With r2SCAN+rVV10, we obtain for a neutral S atom on As's site in clean (111)B surface of GaAs with 2×2 reconstruction (1.66 nm² simulation cell) a mean S–host bond distance, first atomic layer (threefold site) of 2.36 Å and a mean length of the S atom's bonds to the host in the fifth atomic layer of 2.47 Å.